Li2ThGeSe4 [P2/m] by DFT (PBEsol) → bulk modulus B_0 43 GPa